According to TASK, MgGa4O7 in C2/c (external pressure of 3 GPa) has a computed direct band gap of 4.740 eV.
According to r2SCAN, Ni3Sn4 in C2/m (at 5 GPa) (remark: without LO-TO splitting) has an ω_max(Γ) of 262 cm-1.
At the SevenNet-0 (machine-learned potential) level, Mo3N2 in R-3m shows a stiffness matrix element C44 of 66.77 GPa, a Poisson's ratio (Voigt–Reuss–Hill average) of 0.378, a v_L (polycrystal) of 7.074 km s⁻¹, a transverse wave speed c_T in a polycrystalline solid of 3.139 km s⁻¹ and a Debye temperature from elastic wave velocities of 468.6 K.
At the HSEsol level, CaZrN2 in R-3m ((0001) in-plane biaxial strain of +0.5%) shows a computed direct band gap of 2.095 eV.